{"compound": "amorphous InGaZnO4 (cooled at 3 K/ps)", "system": "O atom (bonded to 1 Ga and 3 Zn at 1.95 to 2.18 Å), defect-free, quenched sample 2", "method": "r2SCAN", "remark": "such values missed their lab check; a learned potential made the glass", "C_Q (e²qQ/h) of ¹⁷O [MHz]": -2.87, "asymmetry parameter η of the electric field gradient tensor": 0.61}
{"compound": "amorphous SiO2 surface bearing 4.1 OH groups per nm²", "system": "reaction O-[C4H12NSi]* + Ta(NMe2)5 → O-Ta(NMe2)4* + [C4H12NSi]NMe2 (Ta(NMe2)5 = pentakis(dimethylamido)tantalum) at a full inhibitor layer of bis(dimethylamino)dimethylsilane (bound by SiMe2(NMe2)2 + H* → SiC4H12N* + C2H7N; 2.1 per nm²), less one molecule per cell,, 1.45 nm² supercell, gas pressure 10 Pa", "method": "transition-state theory on HSE06-D3(BJ)//r2SCAN+rVV10", "remark": "not checked against measurements; from a constrained structure, not a true saddle; one patch of a glass that a learned potential made; the reference layer relaxed to a lower form; the slab has a lower form; with estimated vibrations", "common logarithm of the net per-site reaction rate in s⁻¹ at 150 °C, competition from other reactions ignored": -15.7, "common logarithm of the net per-site reaction rate in s⁻¹ at 250 °C, competition from other reactions ignored": -13.0, "common logarithm of the net per-site reaction rate in s⁻¹ at 350 °C, competition from other reactions ignored": -11.1}